At the PBEsol level, ordered Hf$_{0.5}$Ti$_{0.5}$O$_2$ (Pmn2$_1$, #31) (-2.4% biaxial strain in the (010) plane) shows a cell volume per atom of 18.0 Å³/atom.
At the PBE level, Sn$_2$Al (I4/mmm, #139) shows a density of electronic states g(E) within roughly 0.2 eV on either side of the Fermi level of 0.573 states/eV per atom.